compound; space group; system; functional; remark; result
RhLi2Ag2O4; No. 12; -; SevenNet-l3i5 (machine-learned potential); -; lowest zone-centre optic mode frequency (negative when imaginary) 65.95 cm-1
GaAuSeTe; No. 187; -; rev-vdW-DF2; -; ΔHf -0.06 eV/atom
PdCo2Se4; No. 2; P-1 atomic arrangement; HSEsol; -; calculated band gap 0.00 eV
InCdPt10; No. 65; -0.8% equibiaxial strain in (001); PBEsol; -; mean atomic volume 15.5 Å3/atom
RuPd3Ir2Si3; Cm; -; r2SCAN; -; "D(E) averaged from about 0.4 eV below to about 0.4 eV above EF 0.618 states/eV per atom; ΔE relative to the Amm2 configuration 1.158 meV per atom"
WNb3; No. 71; -; r2SCAN; -; "D_calc 11.03 g/cm³; average nearest-neighbor distance ⟨dNN⟩ 2.793 Å; a-axis lattice constant 3.252 Å; lattice constant b 4.607 Å; c-axis length 9.292 Å; average Nb-site bond length (8 nearest neighbors) 2.837 Å"
IrRuNb2O8; No. 44; +0.5% equibiaxial strain in (001); r2SCAN+SOC; -; "largest on-site spin moment 0.714 Bohr magnetons; maximum on-site orbital magnetic moment (absolute value) 0.045 Bohr magnetons"
Al2IrSr2; No. 12; fixed Sr2IrGa2 cell; PBEsol+SOC; -; D(E) averaged from about 0.2 eV below to about 0.2 eV above EF 0.656 states/eV per atom
NbTa3K4O12; No. 229; -; r2SCAN; doubtful; hole effective mass mh* harmonically averaged over directions 1.471 m0
NbF4; I4/mmm; +3% biaxial strain in the (001) plane, other dimensions held; HSE06+D3(BJ); -; calculated band gap 0.00 eV
Sc2La4O; No. 139; -; PBEsol; without LO-TO splitting; highest phonon wavenumber at q = 0 (without LO–TO splitting) 362 cm-1
Hf2Si6C7Ge; R3m; -; r2SCAN; -; "D_calc 5.567 g/cm³; average nearest-neighbor distance ⟨dNN⟩ 1.958 Å; a-axis lattice constant 3.249 Å; c-axis length 66.79 Å; average Hf-site bond length (4 nearest neighbors) 2.120 Å"